Simulation summary

| Formula | Space group | Functional | Enthalpy of formation [eV per atom] |
|---|---|---|---|
| Ba3Sr3Zn2CdIn3 | Imm2 | HSE06 | -0.33 |